Calculated properties

[r²SCAN] Cd5SeTe4 (I-4), +4.5% shear strain between [110] and [001]: CBM effective mass = 0.09 mₑ